Calculated properties

monoclinic C12H7N3OS (space group Cc, #9); r2SCAN+rVV10; splitting of the top two valence bands: 0.07 eV
orthorhombic ordered Cs0.25K0.5Li0.25Br (space group Cmcm, #63); r2SCAN+rVV10; splitting of the top two valence bands: 0.00 eV
monoclinic thallium rhodium fluoride (Tl2RhF5) (space group C2/c, #15); r²SCAN; splitting of the top two valence bands: 0.02 eV
orthorhombic rubidium scandium fluoride (RbScF4) (space group Cmcm, #63); r²SCAN; splitting of the top two valence bands: 0.00 eV
triclinic As4Bi6O20Zn (space group P1, #1); r²SCAN; splitting of the top two valence bands: 0.02 eV
cubic AsRhTe (space group P213, #198); r²SCAN; splitting of the top two valence bands: 0.32 eV
monoclinic AgAsO4 (space group C2/c, #15); r²SCAN; splitting of the top two valence bands: 0.04 eV
GeCl2 (space group C2/c); r2SCAN+rVV10; splitting of the top two valence bands: 0.49 eV
monoclinic potassium strontium bismuth oxide (K3Sr2BiO6) (space group C2/m, #12); r²SCAN; splitting of the top two valence bands: 0.00 eV
monoclinic barium zirconium sulfide (Ba2ZrS4) (space group P21/m, #11); r2SCAN+rVV10; splitting of the top two valence bands: 0.05 eV
triclinic C10H5BrF6O3S (space group P-1, #2); r2SCAN+rVV10; splitting of the top two valence bands: 0.14 eV
hexagonal CuSe7SiY3 (space group P63, #173); r²SCAN; splitting of the top two valence bands: 0.00 eV